A (110)-oriented film of gallium nitride (about 11 Å thick) was studied in PBE0@PBE, where its electron affinity (EA) equals 3.53 eV.

Within DFT-PBE, neutral interstitial C in AlPtMo6 (Pm-3) (32-atom cell) is found to have a DOS near E_F (about ±0.4 eV) of 0.651 states/eV per atom.

Within r2SCAN+D3(BJ), ordered PtS0.75Se1.25 (P3m1) (remark: doubtful) is found to have a DOS near E_F (about ±0.4 eV) of 0.172 states/eV per atom.

Within DFT (LDA), a 2D sheet of AgScP2S6 (P-31c) (1 layer) is found to have an electron affinity (EA) of 4.26 eV.

Within DFT-r2SCAN, P substituting for C in Zr2CS MAX phase (P63/mmc) (1 in 8) is found to have a lattice constant a of 3.468 Å, a length of lattice vector c of 12.22 Å, a mean distance between the dopant and its 6 nearest neighbours of 2.493 Å and a relative variation of the volume per atom of 2.524 %.

A 2D sheet of CuSnO2 (P4mm) (1 layer) was studied in r2SCAN+D3(BJ), where its calculated VBM–CBM gap equals 0.00 eV.

Within DFT-r2SCAN, the (010) surface of MgV2O6 (C2/m) (6.9 Å film) is found to have an electron affinity (EA) of 4.89 eV.

Within HSE06@PBE, Y replacing Ga in alpha-gallium oxide (1 in 16) is found to have a calculated maximum gap around the Fermi energy of 4.368 eV and a calculated HOMO-LUMO gap of 4.368 eV. In the lab, undoped Ga2O3 (α, corundum, R-3c) shows a band gap of 5.1 eV.